{"formula": "InCs2Cl5", "sg": "P4/mmm", "xc": "vdW-DF2", "lowest zone-centre optic mode frequency (negative when imaginary) [cm⁻¹]": 39.28}
{"formula": "Ir2Sc4Cd", "sg": "R-3m", "xc": "HSE03", "volume per atom [A^3/atom]": 19.8}
{"formula": "CeNi", "sg": "R-3m", "xc": "PBEsol", "volume per atom [A^3/atom]": 17.1}
{"formula": "MgCs2GeS4", "sg": "I-42m", "xc": "PBEsol", "C13 [GPa]": 7.13, "C33 [GPa]": 103.0, "C44 [GPa]": 8.22, "VRH Poisson's ratio": 0.294, "polycrystalline longitudinal sound velocity [km/s]": 3.366, "polycrystalline shear wave velocity [km/s]": 1.819}
{"formula": "In3Sc4N7", "sg": "I4/mmm", "case": "I4/mmm-ordered, unlike-pair fraction 57%", "xc": "PET-OMat-S+D3(BJ) (machine-learned potential)", "modulus of rigidity (Hill average) [GPa]": 121.5, "Young's modulus E in the Hill approximation [GPa]": 299.4, "energy relative to the ordered I4mm structure [meV per atom]": 15.67, "VRH Poisson's ratio": 0.232, "polycrystalline longitudinal sound velocity [km/s]": 7.495, "polycrystalline shear wave velocity [km/s]": 4.425}
{"formula": "MoY3S6", "sg": "R-3", "xc": "SOGGA", "remark": "not the ground state; doubtful: it includes the strain energy of another functional's geometry", "E_form [eV atom⁻¹]": -1.61}
{"formula": "CaBaNH", "sg": "P63mc", "xc": "PBEsol", "remark": "doubtful: two programs disagree under PBEsol", "E_form [eV atom⁻¹]": -0.53}
{"formula": "chalcopyrite CdGeAs2", "sg": "I-42d", "lab value": "band gap = 0.53 eV (chalcopyrite, 298 K)", "xc": "B3LYP", "remark": "doubtful: the run may have ended in a false, metastable or unconverged electronic or spin state", "computed band gap [eV]": 0.17}